DFT results

HfSnS2Se2 [P2/m] was studied in PBE+D3(BJ), where its mean spacing of the layers equals 5.910 Å.
Hf4ZrS10 [C2/m] was studied in PBE+D3(BJ), where its mean spacing of the layers equals 5.748 Å.
monoclinic NbSnSe2Te2 [P2/m, #10] was studied in PBE+D3(BJ), where its mean spacing of the layers equals 6.118 Å.
Within PBE+D3(BJ), monoclinic ordered FeS0.5Te0.5 [P21/m, #11] (remark: doubtful) is found to have a mean spacing of the layers of 5.787 Å.
monoclinic BiSbSe2Te [C2/m, #12] was studied in PBE+D3(BJ), where its mean spacing of the layers equals 9.607 Å.
Within PBE+D3(BJ), monoclinic ordered GaTe0.5Se0.5 [Cm, #8] is found to have a mean spacing of the layers of 7.181 Å.
monoclinic ordered WSe0.5Te1.5 [Pm, #6] was studied in PBE+D3(BJ), where its mean spacing of the layers equals 6.761 Å.
monoclinic TaSnS4 [P2/m, #10] was studied in PBE+D3(BJ), where its mean spacing of the layers equals 5.639 Å.